First-principles data

orthorhombic Ta₃TeS (space group Cmcm) / DFT (LDA) / density of states within about 0.4 eV of the Fermi energy: 0.611 states/eV per atom
monoclinic Ga₄Ba₃Si₂ (space group C2/m), neutral Ga monovacancy (V_Ga) (next to 1 Ga and 2 Si), calculated in a cell of 27 atoms / DFT-HSE06 / density of states within about 0.4 eV of the Fermi energy: 0.399 states/eV per atom